First-principles data

We ran HSE06 on LaTeI (Pnma, orthorhombic) and found that its calculated min. direct gap is 2.29 eV.
We ran r²SCAN on BaSrMn3As4 (Amm2) and found that its maximum magnetic moment on an individual atom is 3.93 μ_B, its μ_0M_s is 0.00 T and its energetic preference for ferromagnetism over the lowest-lying alternative ordering is -453 meV per magnetic atom.
We ran DD-r2SCANH with spin-orbit coupling on Rb₃CuC₄ (R3̄m, rhombohedral) and found that its excess of the smallest direct bandgap over the fundamental bandgap at the DD-r2SCANH level is 0.07 eV.
We ran PBE on Ba₃FeO₅ (I4/mcm, tetragonal) and found that its formation energy per atom is -2.24 eV atom⁻¹.
When Ba3Sb2B2Se8 (C2/m) is calculated with r2SCAN+rVV10, the calculated min. direct gap is 0.93 eV.
When YOI (P4/nmm, tetragonal) is calculated with r²SCAN, the B_0 is 27 GPa.
When VMnOsSi (F4̄3m, cubic) is calculated with PBE, the density is 10.87 g/cm^3, the energy above the convex hull of competing phases is -31 meV per atom, the energy of cohesion is 6.01 eV atom⁻¹ and the DOS at E_F is 0.35 per eV per atom.
We ran r2SCAN+rVV10 on Pb₂HgCl₆ (Pmc2₁, orthorhombic) and found that its magnetization M is 0.00 μB per atom.
We ran r2SCAN+rVV10 on PoSeS (R3m, rhombohedral) and found that its V/N is 28.2 Å³/atom.
When CaMnP₂ (Amm2, orthorhombic) is calculated with r²SCAN, the formation energy per atom is -0.95 eV atom⁻¹.
We ran r2SCAN+rVV10 on Pb₃SI₃Br (P2₁/m, monoclinic) and found that its density is 6.64 g/cm^3, its energy above the convex hull of competing phases is -5 meV per atom and its energy of cohesion is 3.06 eV atom⁻¹.
We ran r2SCAN+U on WF₃ (Im3̄, cubic) and found that its formation energy per atom is -2.48 eV atom⁻¹.